compound; space group; functional; result
AgCoIO6; C2, No. 5; DFT (r2SCAN); "effective electron mass at 7° to the ab-plane normal 1.6 m_e; electron effective mass along b 1.6 m_e; electron effective mass me* at 7° from a 18 m_e"
MnNiCu2; I4/mmm, No. 139; DFT (r2SCAN); "net magnetization 1.08 T; spin polarization at the Fermi level -23 %"
ScHfS3; P2_1/m, No. 11; DFT (r2SCAN); "stiffness matrix element C44 51.2 GPa; stiffness matrix element C55 38.0 GPa; stiffness matrix element C66 31.2 GPa; stiffness matrix element C15 1.7 GPa; stiffness matrix element C25 6.7 GPa; stiffness matrix element C35 27.9 GPa"
CrFe14Ge; Cmmm, No. 65; DFT (r2SCAN); atomic volume 12 Å3/atom
ordered W0.25Mo0.75; Cm, No. 8; DFT (r2SCAN); ρλ product along the least favorable axis 8.86 ×10⁻¹⁶ Ω m²
CdP2O6 (cadmium metaphosphate); C2/c, No. 15; r2SCAN shifted to the HSE06 gap; "refractive index n at 43° from [100] (λ = 589 nm) 1.60; index of refraction along b at a wavelength of 589 nm 1.61; principal index of refraction at λ = 589 nm with vibration direction 13° from c 1.62"
Pt2SnO6; C2/m, No. 12; r2SCAN+rVV10; "shortest Pt–O distance 2.02 Å; shortest Sn–O distance 2.08 Å"
ordered Sr0.5Ca0.5PuTe2; P2/m, No. 10; r2SCAN+rVV10; density of states at the Fermi energy including spin-orbit interaction 0.63 per eV per atom